With r2SCAN meta-GGA, we obtain for Fe3In in Pm-3m a compression modulus of 132 GPa.
With r²SCAN+U, we obtain for OsFe₃O₇ in No. 2 a compression modulus of 193 GPa.
With r²SCAN+U+rVV10, we obtain for alpha-PbAlO₄B a compression modulus of 93 GPa.
With r2SCAN meta-GGA, we obtain for KCo3Ru4O12 in P-1 a compression modulus of 136 GPa.
With DFT (PBEsol), we obtain for Cu₅Co₁₃Y₆ in No. 166 a compression modulus of 140 GPa.
Calculations on SnBa₂Te₃ in No. 164 with r2SCAN meta-GGA yield a compression modulus of 34 GPa.
With r²SCAN+U, we obtain for MnLiOF in No. 156 a compression modulus of 74 GPa.
Calculations on TiV2O4 in Cm with r²SCAN+U yield a compression modulus of 185 GPa.
Calculations on SiB5C in C2/m with r2SCAN meta-GGA yield a compression modulus of 207 GPa.
With r²SCAN+rVV10, we obtain for YTiNbMo2O12 in Cm a compression modulus of 63 GPa.
Calculations on MgScZrN3 in P3m1 with r2SCAN meta-GGA yield a compression modulus of 191 GPa.
Calculations on Ca2CuFeO3S in P4/nmm with r2SCAN meta-GGA yield a compression modulus of 109 GPa.